## Ti2AlN [P63/mmc], F migration by the interstitial mechanism
r2SCAN+rVV10 on rescaled r2SCAN geometries results
remark: not checked against measurements
activation energy for migration in the (001) plane neglecting zero-point energy: 1.21 eV
E_m in the (001) plane (incl. r2SCAN ZPE): 1.19 eV

## TiTaN2 [I41/amd, no. 141], migration of the H interstitial
r²SCAN results
remark: not checked against measurements; the real crystal is probably full of vacancies, unlike this ideal one; by separate channels that join only at a higher energy
activation energy for migration in the (001) plane neglecting zero-point energy: 0.79 eV
E_m in the (001) plane (incl. ZPE): 0.68 eV

## VSi2 [P6222, no. 180], migration of the C interstitial
RPBE on rescaled r2SCAN geometries results
remark: not checked against measurements; reaching this path from the most stable site may cost more; by separate channels that join only at a higher energy
activation energy for migration in the (001) plane neglecting zero-point energy: 0.89 eV
E_m in the (001) plane (incl. r2SCAN ZPE): 0.88 eV

## TaSi2 [P6222, no. 180], migration of the O interstitial
r2SCAN+rVV10 on rescaled r2SCAN geometries results
remark: not checked against measurements; reaching this path from the most stable site may cost more; by separate channels that join only at a higher energy
activation energy for migration in the (001) plane neglecting zero-point energy: 0.48 eV
E_m in the (001) plane (incl. r2SCAN ZPE): 0.47 eV

## TiAlN2 [I41/amd, no. 141], migration of the C interstitial, in its equilibrium configuration C kicks out a host N atom and occupies its site
RPBE on rescaled r2SCAN geometries results
remark: not checked against measurements; by separate channels that join only at a higher energy
activation energy for migration in the (001) plane neglecting zero-point energy: 1.86 eV
E_m in the (001) plane (incl. r2SCAN ZPE): 1.81 eV

## Nb4N3 [I4/mmm, no. 139], migration of the B interstitial, the diffusing boron pushes a host nitrogen atom off its site and takes its place along the way
r2SCAN+rVV10 on rescaled r2SCAN geometries results
remark: not checked against measurements; a lower path may have been missed
activation energy for migration in the (001) plane neglecting zero-point energy: 4.48 eV
E_m in the (001) plane (incl. r2SCAN ZPE): 4.45 eV